crystal & symmetry & method & E$_{form}$ [eV atom⁻¹] \\
\hline
Pt$_4$Cu$_7$Au & P$\bar{3}$m1 & r2SCAN & -0.10 \\
VPd$_6$Pt$_2$ & Fmmm & r2SCAN & -0.22 \\
RbKAgF4 & Cmcm, orthorhombic & r2SCAN & -2.28 \\
Au5GaAl & Imma & r2SCAN & -0.15 \\